With r2SCAN+U, we obtain for ZnFeF4 [#65] (remark: without LO-TO splitting) an ω_max(Γ) of 514 cm-1.

With r2SCAN+rVV10, we obtain for pyrite-type CdSe2 [Pa-3] (remark: without LO-TO splitting) an ω_max(Γ) of 272 cm-1.